Computed values

## nickel manganese sulfide Ni2MnS3 in R-3c, #167
Meep, on r2SCAN with the gap of HSE06 results
wire grid polarizer contrast ratio at 193 nm: 37.1 dB
transmission of the wire grid at 193 nm: 25 %

## lithium copper indium iodide LiCuInI3 in Cmcm, #63, gap: HSE06, wavelength: 193, period: 100, width: 30, height: 150
an index that was given by hand results
remark: with an index that was given by hand
wire grid polarizer contrast ratio at 193 nm: 49.1 dB
transmission of the wire grid at 193 nm: 28 %
real part of the film's complex refractive index at 193 nm: 2.21
film k at 193 nm: 1.13

## cobalt manganese sulfide Co2Mn10S7 in P-4m2, #115, gap: HSE06, wavelength: 193, period: 100, width: 30, height: 150
Meep, on r2SCAN results
wire grid polarizer contrast ratio at 193 nm: 30.6 dB
transmission of the wire grid at 193 nm: 28 %

## zircon-type VScO4
Meep, on r2SCAN+U with the gap of HSE06 results
wire grid polarizer contrast ratio at 193 nm: 35.6 dB
transmission of the wire grid at 193 nm: 24 %

## lead hafnium tin oxide Pb4HfSn3O12 in R3, #146
Meep, on r2SCAN+rVV10 with the gap of HSE06 results
wire grid polarizer contrast ratio at 193 nm: 47.3 dB
transmission of the wire grid at 193 nm: 28 %

## GeSb2O5 in Cmc21, gap: HSE06, wavelength: 193, period: 100, width: 30, height: 150
an index that was given by hand results
remark: with an index that was given by hand
wire grid polarizer contrast ratio at 193 nm: 52.7 dB
transmission of the wire grid at 193 nm: 27 %
real part of the film's complex refractive index at 193 nm: 2.22
film k at 193 nm: 1.19

## YMgAu2 in Fm-3m
Meep, on r2SCAN results
wire grid polarizer contrast ratio at 193 nm: 18.0 dB
transmission of the wire grid at 193 nm: 27 %

## tetragonal WSi2 in I4/mmm, gap: HSE06, wavelength: 193, period: 100, width: 30, height: 150
Meep, on r2SCAN results
wire grid polarizer contrast ratio at 193 nm: 27.2 dB
transmission of the wire grid at 193 nm: 44 %